DFT results

When InS (orthorhombic, Pnnm) is measured, the electron mass is 0.4 m_e. When InS [R3m] is calculated with r2SCAN, the mean electron mass is 0.36 m_e. We ran r2SCAN+rVV10 on Co2VS3 [P21/m] and found that its mean electron mass is 5.50 m_e. We ran r2SCAN+rVV10 on TaAsPCl13 [Cmc21] and found that its mean electron mass is 21.00 m_e. We ran r2SCAN+rVV10 on AgGaCl4 [I-4] and found that its mean electron mass is 0.48 m_e. When Ba2CaWO6 [Fm-3m] is calculated with r2SCAN, the mean electron mass is 0.88 m_e. We ran r2SCAN on CaCu4S3 [Cmcm] and found that its mean electron mass is 0.32 m_e. We ran r2SCAN on Ca2CuF8 [C2/m] and found that its mean electron mass is 16.00 m_e. We ran r2SCAN+rVV10 on ordered Hg0.5Zn0.5Br2 [I41/a] and found that its mean electron mass is 0.32 m_e.